DFT results

* Pt₂Zn₂Ba₂F₃ (P4/nmm, #129): r²SCAN density 8.20 g/cm³, energy above competing phases 79 meV/atom, cohesive energy 4.68 eV/atom, states at Fermi level 0.25 per eV per atom
* La3Al4B12 (I4/mmm): GGA-PBE net moment 0.00 μB per atom
* Tl₂PtSrBa₄ (Fmmm, #69): GGA-PBE calculated band gap 0.00 eV
* SnRhU (P6̄2m, #189): r²SCAN density 11.89 g/cm³, energy above competing phases -77 meV/atom, cohesive energy 5.37 eV/atom, states at Fermi level 0.83 per eV per atom
* AlMgKF₆ (F4̄3m, #216): r²SCAN density 3.05 g/cm³, energy above competing phases 16 meV/atom, cohesive energy 4.97 eV/atom
* ScUO4 (I41/amd): r²SCAN calculated band gap 0.20 eV
* PdMnK₂Cl₆ (P4/m, #83), transition: Néel: r²SCAN linear response, Monte Carlo Néel temperature by linear response 444 K
* Fe₂Mn₄Cs₃Sb₆ (C2/m, #12): r²SCAN volume 31.0 Å³ per atom